Calculated properties

VNbHf4Ge4 in P4/m, no. 83 | LAK (remark: doubtful: it includes the strain energy of another functional's geometry) | energy relative to the composition-weighted average of Hf2NbGe2 and Hf2VGe2 in their P4/mbm forms: 4.869 meV/atom